[r2SCAN] ZrW2O8 [Pmn21]: ⟨q_Bader⟩(Zr) = 2.79 e, ⟨q_Bader⟩(W) = 3.03 e, ⟨q_Bader⟩(O) = -1.11 e
[r2SCAN] Ba2PdRuO6 [I4/m]: ⟨q_Bader⟩(Ba) = 1.61 e, ⟨q_Bader⟩(Pd) = 1.05 e, ⟨q_Bader⟩(Ru) = 2.15 e, ⟨q_Bader⟩(O) = -1.07 e
[r²SCAN+rVV10] BaLa5Se8 [I-4]: ⟨q_Bader⟩(Ba) = 1.36 e, ⟨q_Bader⟩(La) = 1.78 e, ⟨q_Bader⟩(Se) = -1.28 e
[r2SCAN] KBaAmWO6 [F-43m]: ⟨q_Bader⟩(K) = 0.85 e, ⟨q_Bader⟩(Ba) = 1.61 e, ⟨q_Bader⟩(Am) = 2.10 e, ⟨q_Bader⟩(W) = 3.13 e, ⟨q_Bader⟩(O) = -1.28 e